## TaVSi (Imma)
DFT-r2SCAN results
V/N: 14 Å3/atom